{"compound": "monoclinic Li2 Ni1 O3", "space_group": "#12", "system": "(010) facet, 12.6 Å film", "method": "EV93", "net moment [μB per atom]": 0.11}
{"compound": "FrOsF6", "space_group": "R-3", "system": "(11-20) surface, 12.1 Å film", "method": "DFT-PBEsol", "net moment [μB per atom]": 0.38}
{"compound": "tetragonal Co1 Fe1 Rh2", "space_group": "#119", "system": "(100) facet, 7.3 Å film", "method": "DFT (r2SCAN)", "net moment [μB per atom]": 1.70}
{"compound": "rhombohedral Ni2 Pd1 Pt1", "space_group": "#160", "system": "(11-20) facet, 6.7 Å film", "method": "DFT (r2SCAN)", "net moment [μB per atom]": 0.63}
{"compound": "SmTlTe2", "space_group": "R-3m", "system": "(11-20) surface, 4.5 Å film", "method": "DFT-PBEsol", "net moment [μB per atom]": 1.29}
{"compound": "monoclinic Al2 Co3 Rh3", "space_group": "#6", "method": "DFT (r2SCAN)", "remark": "doubtful: the cell isn't fully relaxed", "net moment [μB per atom]": 0.81}
{"compound": "rhombohedral Cl6 Li1 Ti1 Tl2", "space_group": "#148", "system": "(10-10) facet, 4.0 Å film", "method": "r2SCAN+rVV10", "net moment [μB per atom]": 0.10}
{"compound": "MnGaGe", "space_group": "I4/mmm", "system": "(001) surface, 11.5 Å film", "method": "DFT (r2SCAN)", "net moment [μB per atom]": 1.17}
{"compound": "trigonal C1 Ga1 Mn1 Mo1", "space_group": "#164", "system": "(11-20) facet, 7.4 Å film", "method": "DFT (r2SCAN)", "net moment [μB per atom]": 0.74}
{"compound": "orthorhombic B4 Mn1 W2", "space_group": "#71", "method": "DFT-PBEsol", "net moment [μB per atom]": 0.25}
{"compound": "tetragonal Co2 Pt1", "space_group": "#141", "method": "DFT-PBEsol", "net moment [μB per atom]": 1.29}
{"compound": "trigonal Co1 O6 Pb1 Ru1", "space_group": "#149", "system": "(11-20) facet, 7.6 Å film", "method": "DFT-PBEsol", "remark": "doubtful", "net moment [μB per atom]": 0.18}
{"compound": "orthorhombic Co2 Ti1", "space_group": "#62", "method": "v2-sregTM", "net moment [μB per atom]": 0.31}
{"compound": "hexagonal Fe1 Ni2", "space_group": "#189", "system": "(10-10) facet, 17.6 Å film", "method": "DFT-PBEsol", "net moment [μB per atom]": 1.31}
{"compound": "wurtzite manganese telluride", "system": "(11-20) facet, 8.9 Å film", "method": "DFT (LDA)", "remark": "not the ground state", "net moment [μB per atom]": 2.47}
{"compound": "tetragonal Fe1 Ni5", "space_group": "#123", "method": "r2SCAN+rVV10", "net moment [μB per atom]": 1.06}
{"compound": "tetragonal Cr1 Ru2 V1", "space_group": "#123", "method": "DFT (LDA)", "net moment [μB per atom]": 0.58}
{"compound": "trigonal Ba2 Ca1 Fe2 O9 Ru1", "space_group": "#164", "method": "OFR2", "net moment [μB per atom]": 0.69}
{"compound": "FePd2Se2", "space_group": "Ibam", "method": "DFT (r2SCAN)", "net moment [μB per atom]": 0.27}
{"compound": "tetragonal Ni4 Pd4 Pt1", "space_group": "#139", "method": "hybrid DFT (HSE06)", "net moment [μB per atom]": 0.61}
{"compound": "Co1 Fe2 Ni2 Pd1", "system": "(100) film, about 11 Å thick (on the ordered crystal's own axes)", "method": "DFT (r2SCAN)", "net moment [μB per atom]": 1.61}
{"compound": "Ti6Al2C", "space_group": "Fm-3m", "method": "DFT-PBEsol", "net moment [μB per atom]": 0.22}
{"compound": "tetragonal Pu1 Sb1 Te1", "space_group": "#129", "system": "(100) facet, 10.7 Å film", "method": "DFT-PBEsol", "net moment [μB per atom]": 1.62}
{"compound": "tetragonal Co1 Pt2", "space_group": "#139", "method": "HISS", "net moment [μB per atom]": 0.92}